First-principles data

Task: estimate the self-consistent phonons (a learned potential corrected by r²SCAN+rVV10, on DFT's structure as the potential relaxed it when warm) result for In1 Se1 (Pnnm, no. 58).
Answer: F_vib(600 K, SCPH, r2SCAN-corrected MLIP) -209.3 meV per atom and anharmonicity measure σ at 600 K from SCPH with an r2SCAN+rVV10-corrected potential 0.357